Calculated properties

nickel palladium arsenide Ni8Pd3As4 [Fm-3m], H in an interstitial position (H_{i})
functional: r²SCAN
binding energy of one added H atom: -0.09 eV
volume that one added H atom takes up: 2.6 Å³
change of the cell's net moment with one H atom added: 0.00 μB

Sc6Ga2N [Fm-3m], (100) surface
functional: r²SCAN
adsorption energy of whole H2 in r2SCAN: -0.18 eV

sodium lutetium oxide NaLuO2 [R-3m]
functional: HSE06
calculated least direct gap: 5.69 eV

tantalum nitride Ta2N [P-31m], (11-21)-oriented surface
functional: BEEF-vdW, on RPBE's structures
adsorption energy of O by BEEF-vdW: -2.79 eV